At the r2SCAN+rVV10 level, BiTlSeS in R3m shows an ab-plane hole mass of 0.20 mₑ and a hole effective mass along the c axis of 0.26 mₑ.